Computed values

Ti3BO (space group P21/c), (001) surface
functional: DFT-r2SCAN
surface energy: 2.17 J m-2

Tl2CuVTe4 (space group Fddd), neutral Cu vacancy
functional: r2SCAN+rVV10
total magnetic moment difference (cell with one vacancy minus perfect cell): 0.00 Bohr magnetons

Mn2Ti2F15 (space group C2)
functional: r2SCAN+U+rVV10
ΔEf: -3.09 eV atom⁻¹

Mg5Ga6O14 (space group Cmc21), (110) surface plane, slab: large
functional: the study of adsorption in HSE06 (starting from r2SCAN's structures)
adsorption energy E_ads of OH calculated with the HSE06 hybrid functional: 0.19 eV